Calculated properties

The Mg<sub>Al</sub> defect in α-aluminum(III) oxide (charge 0, spin 1/2, about C1 symmetry, nucleus: Al with 6 O at 1.85 to 1.95 Å, 1.94 Å from the atom with the most spin) was studied in r2SCAN on HSE06 geometries (remark: the isotropic part lacks core polarization), where its isotropic ²⁷Al HFCC equals -13.8 MHz and its ²⁷Al dipolar hyperfine coupling b (A<sub>∥</sub> = a<sub>iso</sub> + 2b) equals 0.66 MHz. The O<sub>i</sub> defect in 2H-aluminium nitride (charge -1, spin 1/2, about Cs symmetry, nucleus: Al with 4 N at 1.77 to 1.91 Å, 1.77 Å from the atom with the most spin) was studied in DD-PBE0 on HSE06 geometries (remark: this charge is never the stable one; the isotropic part lacks core polarization), where its isotropic ²⁷Al HFCC equals -28.2 MHz and its ²⁷Al dipolar hyperfine coupling b (A<sub>∥</sub> = a<sub>iso</sub> + 2b) equals 2.11 MHz.